First-principles data

According to rev-vdW-DF2//r²SCAN+rVV10, the reaction [C6H17N2Si]* + Mo(C6H6)2 → [C6H17N2Si]Mo(C6H6)* + C6H6 at a full inhibitor layer of bis(dimethylamino)dimethylsilane (bound by SiMe2(NMe2)2 → SiC6H17N2* + ½ H2; 2.0 per nm²) on bare Mo(110) (1.54 nm² cell) (remark: not checked against measurements; a structure isn't fully relaxed) has a ΔE$_{r}$ for non-interacting reactants going to non-interacting products of 2.32 eV.
According to optB88-vdW//rev-vdW-DF2, the reaction CH3N* → CH2N* + H* on Ru(0001) (remark: not checked against measurements) has a Δ$_{r}$E for separately adsorbed species of 0.06 eV.